First-principles data

Compound	Symmetry	Functional	Result
CrF₅	C2/c, No. 15	r2SCAN+U+rVV10	hole effective mass along the b axis 9.1 m_e; hole effective mass at 2 degrees from the crystallographic c direction 9.1 m_e; m_h* (2° from a*) 22 m_e
In₃CrCl₆	R3̄c, No. 167	r2SCAN+U+rVV10	ab-plane hole mass 0.73 m_e; m_h* along c 3.2 m_e
GdYI₆	C2, No. 5	r2SCAN+rVV10	effective mass of holes at 8° to the ab-plane normal 0.60 m_e; valence-band hole effective mass at an angle of 8° to a 1.9 m_e; hole effective mass along the b axis 4.1 m_e
ErSeI	Pmmn, No. 59	r2SCAN+rVV10	hole effective mass along the a axis 0.69 m_e; hole effective mass along the b axis 0.74 m_e; m_h* along c 0.98 m_e
Ag2SiF8	C2/m	r2SCAN	hole effective mass along the b axis 1.8 m_e; m_h* along c 2.4 m_e
Ba3GeP4	Pnma	r2SCAN+rVV10	hole effective mass along the b axis 0.41 m_e; hole effective mass along the a axis 0.95 m_e; m_h* along c 1.6 m_e
CsMgSb	P4/nmm	r2SCAN+rVV10	ab-plane hole mass 0.44 m_e; m_h* along c 3.2 m_e
Al₂SnTe	I4̄2d, No. 122	r2SCAN+rVV10	ab-plane hole mass 0.47 m_e; m_h* along c 0.54 m_e
Rb₂LiRh₃F₁₂	R3̄m, No. 166	r2SCAN	ab-plane hole mass 8.4 m_e; m_h* along c 29 m_e
RbHgAuSe₂	P2/c, No. 13	r2SCAN+rVV10	m_h* (4° from a*) 0.53 m_e; hole effective mass along the b axis 0.55 m_e; hole effective mass at 4 degrees from the crystallographic c direction 1.4 m_e
C₁₁H₁₀N₂O₃S	P1̄, No. 2	r2SCAN+rVV10	hole eff. mass (3° from [011̄]) 4.0 m_e; hole eff. mass (13° from [110]) 9.3 m_e
Lu₆Ge₄O₁₇	P2/c, No. 13	r2SCAN	m_h* along c 1.1 m_e; effective mass of holes normal to the (100) plane 23 m_e
OsClF₃	P1̄, No. 2	r2SCAN+rVV10	hole eff. mass (10° from [011̄]) 16 m_e
MgIn2Te4	R-3m	r2SCAN+rVV10	ab-plane hole mass 0.94 m_e; m_h* along c 43 m_e
NaNiPaSe₃	Cmcm, No. 63	r2SCAN	hole effective mass along the a axis 0.97 m_e; m_h* along c 12 m_e
KAg₂ZnF₅	Immm, No. 71	r2SCAN	hole effective mass along the b axis 1.9 m_e; hole effective mass along the a axis 12 m_e; m_h* along c 20 m_e
Tl2TcBr2F4	C2/m	r2SCAN+rVV10	hole effective mass along the b axis 1.6 m_e; hole eff. mass (19° from [101̄]) 9.7 m_e; hole eff. mass (25° from [101]) 25 m_e
K₃LaTb₂Se₆	C2/m, No. 12	r2SCAN+rVV10	hole effective mass along the a axis 0.60 m_e; hole effective mass along the b axis 0.61 m_e; hole effective mass m_h* normal to the (001) plane 3.0 m_e
K₆AmO₆	R3̄, No. 148	r2SCAN	ab-plane hole mass 11 m_e; m_h* along c 23 m_e
Ca₃Ga₂Cl₈	C2/m, No. 12	r2SCAN+rVV10	valence-band hole effective mass at an angle of 7° to a 1.7 m_e; effective mass of holes at 7° to the ab-plane normal 3.9 m_e; hole effective mass along the b axis 7.8 m_e
K2Sc2PuS6	C2/m	r2SCAN+rVV10	hole effective mass along the b axis 0.77 m_e; hole effective mass along the a axis 1.1 m_e; hole effective mass m_h* normal to the (001) plane 19 m_e
Cs2KTl3Cl6	C2/m	r2SCAN+rVV10	hole effective mass along the b axis 1.1 m_e; m_h* along c 2.1 m_e
RbNaCu₂I₄	I222, No. 23	r2SCAN+rVV10	hole effective mass along the b axis 1.1 m_e; m_h* along c 1.9 m_e; hole effective mass along the a axis 2.4 m_e
C4H10Cl2N10Zn	C2/c	r2SCAN+rVV10	hole effective mass at 17 degrees from the crystallographic c direction 14 m_e; hole effective mass along the b axis 25 m_e; m_h* (17° from a*) 36 m_e